Simulation summary

[DFT-PBEsol] trigonal Ga₃In₃N₂As₄ [P3m1] (remark: without LO-TO splitting): highest zone-center phonon frequency = 554 cm⁻¹
[rev-vdW-DF2] orthorhombic AuS₂I [C222₁] (remark: without LO-TO splitting): highest zone-center phonon frequency = 585 cm⁻¹
[DFT-r2SCAN] tetragonal C₄H₁₂Cl₂CoN₂₀ [P4nc] (remark: without LO-TO splitting): highest zone-center phonon frequency = 3583 cm⁻¹
[SevenNet-0 (machine-learned potential)] monoclinic AuPtO₂ [P2/m] (remark: without LO-TO splitting): highest zone-center phonon frequency = 603 cm⁻¹
[HSEsol] tetragonal InAg₂Gd₂ [P4/mbm] (remark: without LO-TO splitting): highest zone-center phonon frequency = 166 cm⁻¹
[PET-MAD-S 1.6 (machine-learned potential)] monoclinic Tl₅MgAu₆Ba₂ [Pm] (remark: without LO-TO splitting): highest zone-center phonon frequency = 213 cm⁻¹
[DFT-PBEsol] monoclinic AgRu₅Mo₄ [C2/m] (remark: without LO-TO splitting): highest zone-center phonon frequency = 240 cm⁻¹
[DFT-PBEsol] tetragonal GaPt₂Zr [P4₂/mmc] (remark: without LO-TO splitting): highest zone-center phonon frequency = 258 cm⁻¹
[PET-OMat-S (machine-learned potential)] orthorhombic Al₃CuAg [Imm2] (remark: without LO-TO splitting): highest zone-center phonon frequency = 325 cm⁻¹
[MACE-MPA-0 (machine-learned potential)] monoclinic Hg₃Mg₃Se₅Te [C2/m] (remark: without LO-TO splitting): highest zone-center phonon frequency = 207 cm⁻¹
[rVV10] triclinic C₁₂H₁₆Cl₄N₂O₆Pt [P1̄], at 4 GPa (remark: without LO-TO splitting): highest zone-center phonon frequency = 3518 cm⁻¹
[EAM (force field)] tetragonal Ni₃Co₄ [I4/mmm] (remark: without LO-TO splitting): highest zone-center phonon frequency = 308 cm⁻¹
[PET-OMat-S (machine-learned potential)] tetragonal GaNi₅As [P4/mmm] (remark: without LO-TO splitting): highest zone-center phonon frequency = 298 cm⁻¹
[SevenNet-0 (machine-learned potential)] BaPbMnZn2As2O2 [I4mm] (remark: without LO-TO splitting): highest zone-center phonon frequency = 360 cm⁻¹
[PET-MAD-S 1.6 (machine-learned potential)] Rb2MgPo2 [Ibam] (remark: without LO-TO splitting): highest zone-center phonon frequency = 283 cm⁻¹
[SevenNet-0 (machine-learned potential)] CdHg3S3Se [R3m] (remark: without LO-TO splitting): highest zone-center phonon frequency = 232 cm⁻¹
[PET-OMat-S (machine-learned potential)] monoclinic Y₂La₄Ge₃Se₃ [C2/m] (remark: without LO-TO splitting): highest zone-center phonon frequency = 176 cm⁻¹
[EAM (force field)] monoclinic Ni₃Pd₂Co₂ [Cm] (remark: without LO-TO splitting): highest zone-center phonon frequency = 257 cm⁻¹
[DFT-HSE06] trigonal InCu₆Ba₂ [P3̄m1] (remark: without LO-TO splitting): highest zone-center phonon frequency = 140 cm⁻¹
[PET-OMAD-S (machine-learned potential)] monoclinic Cd₃AsCl₃ [Pm] (remark: without LO-TO splitting): highest zone-center phonon frequency = 253 cm⁻¹
[PET-OMAD-S (machine-learned potential)] tetragonal InAg₄Ba₂Si₃ [P4̄m2] (remark: without LO-TO splitting): highest zone-center phonon frequency = 252 cm⁻¹
[DFT-PBEsol] tetragonal WMoO₆ [P4mm], biaxial ε∥ = -3%, (001) plane (remark: without LO-TO splitting): highest zone-center phonon frequency = 1095 cm⁻¹
[BEEF-vdW] cubic MgCoHf₂ [F4̄3m] (remark: without LO-TO splitting): highest zone-center phonon frequency = 276 cm⁻¹
[SevenNet-0 (machine-learned potential)] monoclinic RuLaCa₂O₆ [C2/m] (remark: without LO-TO splitting): highest zone-center phonon frequency = 665 cm⁻¹